La(HCO2)3 [R3m, No. 160] | r2SCAN | D_calc: 3.28 g/cm^3 | E_hull (compound itself excluded from the hull): 123 meV per atom | crystal binding energy relative to isolated atoms: 5.47 eV atom⁻¹
LiBa3Sn3 [C2/m, No. 12] | r²SCAN+rVV10 | V/N: 36 Å³/atom
K2ZnGeH(SH)S3 [P-1] | r2SCAN | shear modulus: 11 GPa | Young's modulus E: 29 GPa
ilmenite-type CaSnO3 | r²SCAN+U, scaled to measurement | Mn²⁺ emission energy (r2SCAN+U): 2.22 eV
SnGeS3 [P21/c] | r²SCAN+rVV10 | incompressibility: 19 GPa
Pd3Pt4 [Immm, No. 71] | r2SCAN (remark: the magnetic order is undecided) | net magnetic moment μ: 0.4 μ_B/atom
CaGa2Si2O8 [C2/c, No. 15] | r2SCAN | net magnetic moment μ: 0.0 μ_B/atom
Ti4N(001) [C2/m, No. 12] | r2SCAN | surface energy: 2.1 J/m2
MnFe3(212) [P4/mmm, No. 123] | r2SCAN | surface energy: 2.4 J/m2
Zr2GeTe [P63/mmc], (0001) surface | r2SCAN | WF: 4.5 eV
CoNi(02-21) [R-3m, No. 166] | r2SCAN | surface energy: 2.5 J/m2
SrZn2As2 [P-3m1] | HSE06 | calculated E_g: 1.1 eV
Ni3In2Se2 [R-3m] | r²SCAN+rVV10 | formation enthalpy: -0.4 eV atom⁻¹
TiP-type HfAs [P63/mmc], (10-10) surface | r2SCAN | surface energy: 1.2 J/m2
KMo3Te3 [P63/m] | r²SCAN+rVV10 | D_calc: 6.38 g/cm^3 | E_hull (compound itself excluded from the hull): -78 meV per atom | crystal binding energy relative to isolated atoms: 4.35 eV atom⁻¹
Pr2Cu5Al5 [Pmmm] | r2SCAN | shear modulus: 54 GPa | Young's modulus E: 137 GPa
ScMnAl4 [I4/mmm, No. 139] | r2SCAN (remark: the magnetic order is undecided) | largest atomic magnetic moment: 3.12 μ_B | J_s: 0.37 T | modulus of the electron spin polarization P(E_F): 18 % | energy gain of the FM state over the most stable alternative spin configuration: 2 meV per magnetic atom
Bi2AsSe [R-3m, No. 166] | r²SCAN+rVV10 | incompressibility: 68 GPa
Sr23Ni24CrO72 [P1, No. 1] | r²SCAN+U | V/N: 12 Å³/atom
BeZnSi2P4 [I-4], Co on Be's site | the study of a defect in HSE06 (with r²SCAN's lattice and size correction) | E_A − E_VBM of the defect (HSE06): 1.67 eV | min(E_T − E_V, E_C − E_T) for the deepest defect level in HSE06: 0.29 eV
CdGaSbTe [R3m], start: HSE06 | GW (G0W0@HSE06) | calculated E_g: 0.8 eV
Li2CaSnO4 [I-42m, No. 121] | r2SCAN | D_calc: 4.16 g/cm^3 | E_hull (compound itself excluded from the hull): 74 meV per atom | crystal binding energy relative to isolated atoms: 4.76 eV atom⁻¹
Bi2O2S [Pnnm, No. 58], vanadium replacing bismuth | the study of a defect in HSE06 (with r²SCAN's lattice and size correction) | donor ionisation energy E_C − E_D calculated with HSE06: 0.75 eV | min(E_T − E_V, E_C − E_T) for the deepest defect level in HSE06: 0.75 eV
TiMo2B2(301) [P4/mbm, No. 127] | r2SCAN | surface energy: 3.4 J/m2
KNd2NbO6 [C2/m, No. 12] | r2SCAN | D_calc: 5.66 g/cm^3 | E_hull (compound itself excluded from the hull): -28 meV per atom
ordered Hf0.875Ti0.125O2(01-2) [P-1, No. 2] | r2SCAN | surface energy: 1.5 J/m2
Pr5Eu [Cmmm] | r2SCAN | D_calc: 6.31 g/cm^3 | E_hull (compound itself excluded from the hull): 13 meV per atom | electronic DOS g(E_F): 1.13 per eV per atom
Hf2Ti3Ga4(100) [P2_1/c, No. 14] | r2SCAN | WF: 4.9 eV
La12MgNi6 [Im-3, No. 204] | r2SCAN | V/N: 28 Å³/atom
Cu8In7SbSe8S8(021) [C2, No. 5] | r2SCAN (remark: may be polar) | surface energy: 0.5 J/m2
ZrFe3 [R-3m] | r2SCAN | incompressibility: 152 GPa
ScWSi [P-62m, No. 189] | LDA | V/N: 16 Å³/atom